First-principles data

| Formula | Space group | Case | Functional | Remark | Result |
|---|---|---|---|---|---|
| Pt3TeS3Se2 | P3m1, trigonal | -3% biaxial (0001) strain at constant perpendicular cell length | OFR2 | - | D(E) averaged from about 0.2 eV below to about 0.2 eV above EF 0.178 states/eV per atom |
| B19 WIr | - | -1.2% [001] uniaxial strain | hybrid DFT (HSE06) | - | D(E) averaged from about 0.2 eV below to about 0.2 eV above EF 0.469 states/eV per atom; average Fermi velocity 6.616 10⁵ m/s; ΔE vs. the undeformed cell 4.051 meV atom⁻¹; axial stress under uniaxial loading (tensile positive) -7.355 GPa |
| Y2Ni3 | Cmce | - | DFT (LDA) | - | D(E) averaged from about 0.2 eV below to about 0.2 eV above EF 0.732 states/eV per atom |
| U2W | I4/mmm, tetragonal | - | optPBE-vdW | - | D(E) averaged from about 0.2 eV below to about 0.2 eV above EF 2.438 states/eV per atom; average Fermi velocity 2.053 10⁵ m/s |
| Ni3Al5 | C2/m, monoclinic | - | optPBE-vdW | - | D(E) averaged from about 0.2 eV below to about 0.2 eV above EF 0.344 states/eV per atom |
| Ce2NiRh5B2 | I4/mmm, tetragonal | - | DFT-PBEsol | doubtful | D(E) averaged from about 0.2 eV below to about 0.2 eV above EF 1.616 states/eV per atom |
| SnSeTe | C2/m | +0.5% biaxial strain in the (100) plane | hybrid DFT (HSE06) | doubtful: the average over energy may be far from the value at the Fermi level itself, and can even change the other way | D(E) averaged from about 0.2 eV below to about 0.2 eV above EF 0.297 states/eV per atom |
| Zr4TiC4 | I4/m | - | DFT-PBEsol | - | D(E) averaged from about 0.2 eV below to about 0.2 eV above EF 0.297 states/eV per atom; Hill shear modulus 138.6 GPa; Young's modulus E in the Hill approximation 335.3 GPa; elastic constant C11 379.3 GPa; elastic constant C12 99.31 GPa; elastic constant C13 81.04 GPa |
| KZrS2 | R-3m | - | DFT (r2SCAN) | - | D(E) averaged from about 0.2 eV below to about 0.2 eV above EF 0.450 states/eV per atom; average Fermi velocity 4.710 10⁵ m/s; Hill shear modulus 38.64 GPa; Young's modulus E in the Hill approximation 95.77 GPa; elastic constant C11 119.6 GPa; elastic constant C12 30.88 GPa |
| RuAgCo | Pmm2, orthorhombic | - | DFT (LDA) | - | D(E) averaged from about 0.2 eV below to about 0.2 eV above EF 1.420 states/eV per atom; spin polarization P close to the Fermi level -50.93 %; largest on-site spin moment 1.713 μB |
| MoPdPt | Cmmm, orthorhombic | - | DFT (LDA) | - | D(E) averaged from about 0.2 eV below to about 0.2 eV above EF 0.805 states/eV per atom |
| Ta2Cr | I4/mmm, tetragonal | +0.5% [110] uniaxial strain | DFT (LDA) | - | D(E) averaged from about 0.2 eV below to about 0.2 eV above EF 1.159 states/eV per atom; average Fermi velocity 3.806 10⁵ m/s |
| MnFe3Si4 | R3, rhombohedral | - | DFT-PBEsol | - | D(E) averaged from about 0.2 eV below to about 0.2 eV above EF 0.784 states/eV per atom; spin polarization P close to the Fermi level -21.00 % |
| HfNi4S4 | I-42m, tetragonal | biaxially strained by +1% in the (110) plane | DFT-PBEsol | - | D(E) averaged from about 0.2 eV below to about 0.2 eV above EF 0.826 states/eV per atom; ΔE vs. the undeformed cell 1.454 meV atom⁻¹; average in-plane stress (tensile positive) 1.426 GPa |
| Pt7Al | Fm-3m, cubic | cell parameters taken from Hg7Al | DFT (LDA) | - | D(E) averaged from about 0.2 eV below to about 0.2 eV above EF 2.257 states/eV per atom |
| Ca2CoNi3P4 | P-4m2 | - | DFT-PBEsol | - | D(E) averaged from about 0.2 eV below to about 0.2 eV above EF 0.616 states/eV per atom; spin polarization P close to the Fermi level -16.44 %; largest on-site spin moment 0.792 μB |